DFT results

## ScAuGe (P63mc), (10-11) surface
LDA results
surface energy: 1.58 J/m2

## Co2Re (Fd-3m), double counting: fixed, bands: r2scan, kelvin: 600
r2SCAN+DMFT at 600 K with a fixed double counting results
magnetic ions' share of the states at the poorer edge of the gap by DMFT, taken as 0 if there is no gap or a wide band sets it: 0.00 %